We ran DFT-r2SCAN on monoclinic Ir2TaSc (space group Pm, monoclinic) and found that its formation energy per atom is -0.80 eV per atom.
When rhombohedral FeSbO2 (space group R-3m, rhombohedral) is calculated with DFT-r2SCAN, the mean atomic spin moment of iron including its induced spin density is 4.61 Bohr magnetons.
We ran DFT-r2SCAN on Sr2Cu2In (space group C2/c) and found that its plasma frequency is 3.00 eV, its root mean square (RMS) electron velocity on the Fermi surface is 3.53 ×10⁵ m/s, its figure of merit ρ_0λ is 21.4 ×10⁻¹⁶ Ω m², its lowest free-carrier plasma energy is 2.75 eV, its ω_p,max is 3.43 eV and its best-axis ρλ is 17.7 ×10⁻¹⁶ Ω m².
When hexagonal Cr4GeC2S (space group P-6m2, hexagonal) is calculated with DFT-r2SCAN, the nearest-neighbour Cr–C distance is 2.03 Å, the nearest-neighbour Cr–S distance is 2.43 Å and the nearest-neighbour Cr–Ge distance is 2.69 Å.
We ran r2SCAN+rVV10 on tetragonal BiSn4Sb5 (space group I4/mmm, tetragonal) and found that its ε″ (interband, 3 eV) is 4.4 and its ε″ (interband, 5 eV) is 1.6.
We ran DFT-r2SCAN on monoclinic Mn3YGe2 (space group C2/m, monoclinic) and found that its Ge 4p orbital occupancy per atom is 3.4 and its E_F-referenced center of mass of the occupied Ge 4p partial DOS is -3.26 eV.
When C15H12BrNO (space group P21) is calculated with DFT-HSE06, the calculated direct band gap is 2.62 eV and the calculated fundamental gap including spin–orbit effects is 2.62 eV.
We ran DFT-r2SCAN on trigonal Sr7Ba2 (space group P-3m1, trigonal) and found that its shortest Sr–Sr distance is 4.16 Å and its nearest-neighbour Ba–Sr distance is 4.23 Å.